DFT results

Compound	Space group	System	Method	Remark	Result	measured
half-Heusler TaPtGa	-	-	GGA-PBEsol	-	bulk modulus K 194 GPa	-
Sc6Hf4C8Te	P2/m	-	r2SCAN meta-GGA	-	shear modulus G 71 GPa; Young's modulus E 177 GPa	-
LaInN2	Pna21	-	HSE06 hybrid DFT	-	calculated minimum direct energy gap 2.52 eV; calculated energy gap including spin-orbit interaction 2.31 eV; density ρ 6.39 g cm⁻³; formation energy with respect to competing phases 61 meV per atom	-
Co7Ni	P-6m2	-	r2SCAN meta-GGA	-	volume 11 Å3/atom	-
Li5Ga11Sb6SiSe9S3	P1	-	r2SCAN+rVV10	-	net magnetization 0.0 μ_B/atom	-
SrCa2SnTe4(001) surface	Cm	-	r2SCAN meta-GGA	-	surface energy per unit area 0.3 J m-2	-
KBaPdTaO6(110) surface	Pnnm	-	r2SCAN+rVV10	may be polar	surface energy per unit area 1.6 J m-2	-
Hf3SnO2(AsO4)4	C2/m	-	HSE06 hybrid DFT	-	calculated energy gap including spin-orbit interaction 4.96 eV	-
Hf2Pd2SnSb	P-4m2	-	r2SCAN+rVV10	-	net magnetization 0.0 μ_B/atom	-
Zn2GaSbN4	Pmn21	-	r2SCAN meta-GGA	-	net magnetization 0.0 μ_B/atom	-
Nb3SeS3	P63/m	-	r2SCAN+rVV10	-	αV/3 at room temperature (r2SCAN, full QHA) 8.5 ppm/K; proportion of the positive part of the thermal expansion coefficient α at room temperature cancelled by phonons with Grüneisen parameter γ < 0, from the r2SCAN functional 0.00 %	-
ZrRuB(210) surface	Pmma	-	GGA-PBEsol	-	surface energy per unit area 3.0 J m-2	-
YBiSc2(BO3)4	R-3	(0001) surface	r2SCAN meta-GGA	-	surface energy per unit area 0.8 J m-2	-
CdIn4P4Se	R3m	-	the study of doping limits (r2SCAN+rVV10, against HSE06's band edges)	-	depth of the n-type pinning level below the bottom of the conduction band -0.11 eV; p-type pinning energy relative to the VBM 0.47 eV	-
NaGdCd10O8S4	P1	-	HSEsol	the magnetic order is undecided	net magnetization 0.3 μ_B/atom	-
Ca8In2O11	Cmcm	-	r2SCANh	-	heat of formation -2.9 eV/atom	-
LiNbO3-type PbZnO3	R3c	(10-14) surface	r2SCAN meta-GGA	may be polar	surface energy per unit area 1.2 J m-2	-
PbAl2O4	Cmcm	-	r2SCAN meta-GGA	-	shear modulus G 42 GPa; Young's modulus E 110 GPa	-
TiWCrCo3SnGe2	Pmn21	-	r2SCAN meta-GGA	-	maximum local moment m_max 2.54 μ_B; saturation magnetization 0.00 T; magnitude of the spin polarization at the Fermi level 0.00 %; ferromagnetic stabilization energy relative to the lowest competing magnetic order -81.2 meV per magnetic atom	-
YPd2Sb	I4/mmm	-	r2SCAN meta-GGA	-	net magnetization 0.0 μ_B/atom	-
CdHfO3(014) surface	Pnma	-	r2SCAN meta-GGA	-	surface energy per unit area 1.4 J m-2	-
BaCuSeF	P4/nmm	-	r2SCAN meta-GGA	-	net magnetization 0.0 μ_B/atom	-
η-Fe5Si3	-	-	r2SCAN meta-GGA	-	heat of formation -0.2 eV/atom	formation enthalpy = -245 kJ/mol (298 K)
BaBeH2F2	Pnma	-	HSE06 hybrid DFT	-	calculated electronic band gap 5.5 eV	-
Be2GeSiN4	Pmc21	-	evGW0	-	calculated electronic band gap 6.2 eV	-
La5PdTe4	I4/m	-	r2SCAN meta-GGA	-	volume 33 Å3/atom	-
FeNiPt	Cmmm	-	r2SCAN meta-GGA	-	bulk modulus K 217 GPa	-
Sc7Sb3Te6	P-31m	-	r2SCAN+rVV10	-	volume 28 Å3/atom	-
SnTe5(10-1) surface	P2/m	-	r2SCAN+rVV10	-	WF 4.7 eV	-
beta′-MoO3	-	-	r2SCAN+U+rVV10	-	heat of formation -1.9 eV/atom	MoO3 (orthorhombic, Pnma): formation enthalpy = -745 kJ/mol (298 K)
MgNiGa	P4/nmm	-	r2SCAN meta-GGA	-	heat of formation -0.3 eV/atom	-
Y3Cu5	P-62m	-	r2SCAN meta-GGA	-	density ρ 6.18 g cm⁻³; formation energy with respect to competing phases 82 meV per atom; crystal binding energy relative to isolated atoms 4.14 eV/atom; D(EF) 0.56 per eV per atom	-